First-principles data

compound & space group & case & theory & electronic DOS in a window of about ±0.2 eV centered on the Fermi energy [states/eV per atom] & spin polarization around the Fermi energy [%] & maximum local spin moment [μ_B] & experiment \\
\hline
Mn2As & P4/nmm, #129 & +3% strain along the [100] axis, no transverse cell relaxation & DFT-r2SCAN & 0.538 & -18.74 & 4.063 & unstrained Mn2As (P4/nmm): ordered moment 3.7 μB (for Mn, site I, neutron diffraction) \\